Formula	Space group	System	Theory	Remark	Result
Mn3RhN	Pm-3m	-	DFT-PBEsol	doubtful	lattice parameter a 3.706 Å; mass density 9.192 g cm⁻³; mean NN distance 2.006 Å; minimum first-shell distance around Mn 1.853 Å; maximum first-shell bond length around manganese 1.853 Å
WMoS2Te2	Cm	+1.5% biaxial strain in the (100) plane	r²SCAN+D3(BJ)	-	lattice parameter a 13.86 Å; cell length b 3.411 Å; unit-cell edge length c 5.863 Å; mass density 7.328 g cm⁻³; mean NN distance 2.509 Å; minimum first-shell distance around W 2.391 Å